Calculated properties

With r²SCAN+D4, we obtain for CdCl2 in Pnnm a minimum splitting between the top two valence bands near the VBM of 0.00 eV, a smallest principal effective mass of holes of 0.93 m₀, a hole effective mass in the heaviest direction of 2.99 m₀ and a vertical energy spacing from the valence band edge to the next band below of 0.00 eV.